First-principles data

formula & space group & system & method & remark & result \\
\hline
3C-SiC & - & Cu_i, charge +1, no free-carrier scattering, 1e20 defects/cm³ & PBEsol (partly with r2SCAN force constants) + T-matrix and Boltzmann transport & the same calculation in r2SCAN missed its lab check on dopants that give free carriers; the defect's scattering is probably a little low & average phonon-defect relaxation rate 1/τ at 2 THz, force-constant change only 0.098 ns⁻¹; average phonon-defect relaxation rate 1/τ at 3 THz, force-constant change only 0.58 ns⁻¹; average phonon-defect relaxation rate 1/τ at 4 THz, force-constant change only 2.2 ns⁻¹; average phonon-defect relaxation rate 1/τ at 6 THz, force-constant change only 16 ns⁻¹; average phonon-defect relaxation rate 1/τ at 8 THz, force-constant change only 64 ns⁻¹; average phonon-defect relaxation rate 1/τ at 12 THz, force-constant change only 87 ns⁻¹ \\
amorphous Al2O3 with 7.2 OH per nm² & - & reaction imidazole → N2C3H3* + H* (by N-H scission), 1.11 nm² cell & HSE06-D3(BJ)//r2SCAN+rVV10 & not checked against measurements; one patch of a glass that a learned potential made; the product is barely a minimum; the slab has a lower form & E(adsorbed products) − E(separated reactants) 0.15 eV \\
amorphous In-Ga-Zn oxide (In:Ga:Zn = 2:3:1) & - & O atom (neighbours Ga at 1.83 Å (which has 4 O), Ga at 1.86 Å (5 O), Zn at 2.24 Å (4 O)), defect-free, quenched sample 2 & LAK ΔSCF on r2SCAN geometries & not checked against measurements; a learned potential made the glass & O 1s core-level binding energy shift relative to the O average in the defect-free film -0.45 eV \\
aqueous-phase reaction between Si(OH)3(OCH2CH3) and HF forming CH3CH2OH and SiF(OH)3 & - & undissociated molecules at 1 mol/L in pure water, no explicit solvent & ωB97M-V/SMD//B3LYP-D4 & checked against only a few measurements; the continuum hydrates HF too weakly & change in Gibbs energy on reaction at 25 °C -43.5 kJ mol⁻¹; electronic energy change of the reaction -38.3 kJ mol⁻¹ \\
AlOs & Pm-3m & Os_i & DFT-PBEsol & not checked against measurements & effective defect formation energy in the stoichiometric compound at 300 °C 6.29 eV \\
bare (10-10) surface of GaN & - & etch step CH3F(g) → CH3 (on 1 N) + F (on 1 Ga) (CH3F breaking its C-F bond), 0.99 nm² cell & rev-vdW-DF2//r2SCAN+rVV10 & not checked against measurements & barrier height ΔE‡ above the adsorbed pre-reaction complex 1.13 eV; TS energy relative to isolated reactants 0.60 eV; Ea,rev 3.30 eV \\
SiClF3_ads → SiF3_ads + Cl_ads on silicon-terminated NiSi2(111) & - & - & r2SCAN+rVV10//rev-vdW-DF2 & not checked against measurements & reaction energy E_rxn, non-interacting separate adsorbates -0.90 eV \\
amorphous Si3N4, surface groups: 4.3 NH2/nm² + 4.3 NH/nm² & - & reaction Ru(tmm)(CO)3 → Ru(tmm)(CO)2* + CO (Ru(tmm)(CO)3 = tricarbonyl(trimethylenemethane)ruthenium) at a full inhibitor layer of benzoic acid (bound by PhCOOH + NH2* → C7H5O2* + NH3; 4.3 per nm²), less one molecule per cell,, 1.16 nm² cell, gas at 10 Pa & transition-state theory on rev-vdW-DF2//r2SCAN+rVV10 & not checked against measurements; a higher saddle may lie on the way; from a constrained structure, not a true saddle; its edge-sharing tetrahedra may be unusually reactive; one patch of a glass that a learned potential made; the slab has a lower form; with estimated vibrations & log10 of the net rate per site in s⁻¹ at 150 °C, ignoring competing reactions -33.6; log10 of the net rate per site in s⁻¹ at 250 °C, ignoring competing reactions -27.2; log10 of the net rate per site in s⁻¹ at 350 °C, ignoring competing reactions -22.9 \\
low quartz (SiO2) & - & Cu_i–N_O center, charge +2, spin 1, about C1 symmetry, nucleus: O with 2 Si at 1.64 to 1.66 Å, 2.52 Å from the atom with the most spin & DFT-HSE06 & - & ¹⁷O hyperfine coupling (Axx + Ayy + Azz)/3 -13.8 MHz; A_dip(¹⁷O) (A∥ = A_iso + 2A_dip) -4.03 MHz; ¹⁷O nuclear quadrupole coupling e²Qq/h -4.62 MHz; ηQ 0.75; net spin within the atom's Voronoi cell 0.050 electrons; net s-electron spin within the atom's projector augmented-wave sphere 0.004 electrons \\
clean Cu(111) surface after uptake of 4.6 I atoms/nm² & - & 0.66 nm² cell & rev-vdW-DF2//r2SCAN+rVV10 & r2SCAN+rVV10 missed its lab check on level shifts & surface work function 4.77 eV; work-function difference, modified minus unmodified surface -0.29 eV \\
0°-aligned MoSe2/MoSe2 bilayer with both layers on AbA sites & - & at +2% biaxial strain, sites lettered from the bottom, anions in capitals & HSE06-D3(BJ) on r2SCAN+rVV10 geometries & not checked against measurements; sensitive to the layer spacing, which this method didn't relax & total energy minus that of the AbA BcB stacking sequence 143.78 meV per unit cell \\
hydrogenated amorphous SiCN with 39 atomic percent hydrogen (simulated as Si36N22C28H54) & - & reaction Si-C + HF → Si-F + H-C of one molecule with one Si-C bond, at one 1.89 Å bond picked as typical, with the attacked Si bonded to 3 N and 1 C, and the leaving C to 2 H and 2 Si at angles of 107°, 110° and 115° to the bond, in the product & r2SCAN+rVV10 & the glass is a bond-switching model & Bader effective charge of the Si being attacked 3.13 e; Bader charge on the leaving C atom -0.64 e; Bader charge of the fluorine from the molecule -0.87 e; atoms-in-molecules (AIM) net charge of the transferred hydrogen 0.00 e \\